Simulation summary

When K2RbBiF6 (potassium rubidium bismuth fluoride) (R3, no. 146) (+1% biaxial strain in the (11-20) plane) is calculated with r²SCAN, the c is 16.36 angstrom, the mass per unit volume is 3.875 g/cm^3, the mean NN distance is 2.385 angstrom, the smallest first-neighbour distance of potassium is 2.606 angstrom, the maximum first-shell K–neighbour separation r_max is 2.735 angstrom and the strain along the (11-20) plane normal is -0.985 %.